Computed values

1. vanadium monoselenide (VSe) (P6₃/mmc), under biaxial strain of -2.4% in the (0001) plane, other dimensions fixed: MACE-MPA-0 (machine-learned potential) (remark: not the ground state) lowest q = 0 optical phonon frequency ν_opt (minus sign if imaginary) 169.6 cm-1
2. 10H-SiC (P3m1), +0.5% uniaxial strain along [0001]: r²SCAN lowest q = 0 optical phonon frequency ν_opt (minus sign if imaginary) 93.68 cm-1, average high-frequency dielectric constant 6.625, static refractive index n(0) averaged over directions 2.574, refractive index difference ne − no 0.051; vs experiment: unstrained SiC (moissanite, P63mc): size of the birefringence 0.043 (synthetic); unstrained SiC (phase not stated): electronic permittivity 6.7 (approximate), refractive index 2.654
3. lithium stannate (Li₂SnO₃) (Cmmm): optB86b-vdW lowest q = 0 optical phonon frequency ν_opt (minus sign if imaginary) 229.7 cm-1
4. In₂Mg intermetallic (I4/mcm): r²SCAN lowest q = 0 optical phonon frequency ν_opt (minus sign if imaginary) 25.86 cm-1
5. Cu₄Si (copper silicide) (I4/m), uniaxial strain ε = +2.25% along [001]: DFT-LDA lowest q = 0 optical phonon frequency ν_opt (minus sign if imaginary) 147.8 cm-1
6. MgZnS2 (I-42d), +2% uniaxial strain along [110]: HSE lowest q = 0 optical phonon frequency ν_opt (minus sign if imaginary) 104.9 cm-1
7. SrAg₂Ga intermetallic (R3̄m), uniaxially strained by +1.6% along [11̄00], zero transverse strain: SevenNet-0 (machine-learned potential) lowest q = 0 optical phonon frequency ν_opt (minus sign if imaginary) 53.11 cm-1
8. Ba₃ZnN₂O (P4/mmm): GGA-PBEsol lowest q = 0 optical phonon frequency ν_opt (minus sign if imaginary) 45.90 cm-1